First-principles data

With ωB97M-V//r²SCAN+rVV10, we obtain for SiMe3Cl adsorbed on bare β-Si3N4(10-10) (coverage 0.76 per nm², reacted: split into SiC3H9 (on N) and Cl (on Si), 1 Si-Cl bond opened) (remark: not checked against measurements; other products may be lower) a reactive adsorption energy E_ads vs. gas-phase adsorbate (more negative = stronger binding) of -4.12 eV. With r²SCAN+rVV10, we obtain for MeSH adsorbed on bare monoclinic ZrO2(-111) (coverage 0.75 per nm², reacted: split into CH3S (on Zr) and H (on O), 1 S-H bond opened) (remark: not checked against measurements; other products may be lower) a reactive adsorption energy E_ads vs. gas-phase adsorbate (more negative = stronger binding) of -1.60 eV. With r²SCAN+rVV10 in VASP, we obtain for XeF2 adsorbed on bare GaAs(110) (coverage 0.74 per nm², reacted: split into Xe (unbound), F (on Ga) and F (on As), 2 Xe-F bonds opened) (remark: this method missed its lab check) a reactive adsorption energy E_ads vs. gas-phase adsorbate (more negative = stronger binding) of -5.05 eV. With HSE06-D3//r²SCAN+rVV10, we obtain for bare m-HfO₂(1̄11) with adsorbed H₂Se (coverage 0.76 per nm², reacted: split into SeH (on Hf) and H (on O), 1 Se-H bond opened) (remark: not checked against measurements; other products may be lower) a reactive adsorption energy E_ads vs. gas-phase adsorbate (more negative = stronger binding) of -2.13 eV. With rev-vdW-DF2//r²SCAN+rVV10, we obtain for GaMe3 adsorbed on GaN(10-10), with one F on each top Ga and one H on each top N (coverage 1.01 per nm², reacted: split into GaC2H6F (with F from the surface, on F) and CH3 (on Ga), 1 Ga-C bond opened) (remark: not checked against measurements; other products may be lower) a reactive adsorption energy E_ads vs. gas-phase adsorbate (more negative = stronger binding) of -1.56 eV.